PET-OMat-S (machine-learned potential) run on Ca₆Te₂S₃Se in No. 5 finished: ΔHf = -1.9 eV/atom
vdW-DF3-opt2 run on MgCdI₂ in No. 194 finished: atomic volume = 41 Å³/atom
PBEsol run on Tl₂AlH₅ in No. 123 finished: elastic stiffness constant C33 = 68.46 GPa, elastic stiffness constant C44 = 13.34 GPa, polycrystalline Poisson's ratio ν (Hill average) = 0.292, isotropic aggregate VP = 2.684 km s⁻¹, transverse wave speed cT in a polycrystalline solid = 1.456 km s⁻¹, θD^el = 196.9 K
PET-OMAD-S+D3(BJ) (machine-learned potential) run on Na₂YBiTe₄ in No. 10, biaxially strained by +2% in the (100) plane finished: total energy per atom referenced to zero strain = 3.469 meV per atom, average in-plane stress (tensile positive) = 0.920 GPa
PBEsol run on RuCu2 in I4/mmm finished: atomic volume = 12 Å³/atom
PET-MAD-S 1.6 (machine-learned potential) run on Cd₅SSe₂Te₂ in No. 160 finished: ΔHf = -0.6 eV/atom
r2SCAN run on MgZrRuAu in No. 99 finished: product of resistivity and electron mean free path in the ab plane = 17.64 10⁻¹⁶ Ω m², ρλ along the c-axis = 8.814 10⁻¹⁶ Ω m²
r2SCAN run on Ag2NaInI4 in P2/m finished: volumetric mass density = 5.391 g/cm³, mean distance to the closest neighbouring atom = 3.136 Å, a-axis length = 7.841 Å, unit-cell parameter b = 4.506 Å, unit cell dimension c = 7.941 Å, angle β between the conventional lattice vectors a and c = 109.0 °
r2SCAN run on KSe in No. 194 (remark: doubtful) finished: static εr = 6
r2SCAN run on Ba2Cu2CoO2Se2 in I4/mmm (remark: doubtful) finished: B0 = 71 GPa
PET-OMat-S (machine-learned potential) run on SnGeO₄ in No. 13 finished: average lattice thermal conductivity at 300 K = 15.61 W m⁻¹ K⁻¹, average lattice thermal conductivity of the isotopically pure crystal at 300 K = 16.03 W m⁻¹ K⁻¹
PBEsol run on Sr₂CuZnO₄ in No. 123, biaxially strained by +1% in the (001) plane (remark: without LO-TO splitting) finished: top zone-centre optical mode = 749 cm^-1
PET-OMat-S (machine-learned potential) run on La₂ZnO₂ in No. 139 finished: softest optical mode frequency at q = 0 (negative if unstable) = 76.32 cm^-1
MS0 run on ZrTiNi₂Ge₄ in No. 99, under 10 GPa pressure finished: density of electronic states g(E) within roughly 0.2 eV on either side of the Fermi level = 0.619 states/eV per atom
SCAN run on V₄Si₃GeS₄ in No. 121 finished: density of electronic states g(E) within roughly 0.4 eV on either side of the Fermi level = 0.543 states/eV per atom
PBEsol run on Cd4ZnSeTe4 in R3m finished: atomic volume = 32 Å³/atom